At the r2SCAN+SOC level, electrons in Sc3TaO7 (space group C2221) shows a 600 K Seebeck coefficient when doped to 1e+18 carriers per cubic centimeter of -735 uV/K, a 600 K Seebeck coefficient when doped to 1e+19 carriers per cubic centimeter of -537 uV/K, a 600 K Seebeck coefficient when doped to 1e+20 carriers per cubic centimeter of -342 uV/K and a 600 K Seebeck coefficient when doped to 1e+21 carriers per cubic centimeter of -164 uV/K.

At the r2SCAN level, Ag4ZnF7 (space group C2/m, #12) (remark: has imaginary modes; may be too low, without LO-TO splitting) shows a max. phonon frequency of 614 cm^-1.